* triclinic CuO₆SbTi₂ (P1̄, no. 2): r2SCAN+rVV10 theoretical density 5.35 g/cc, decomposition energy ΔE_d (compound minus competing phases) 80 meV atom⁻¹, energy of cohesion 5.81 eV atom⁻¹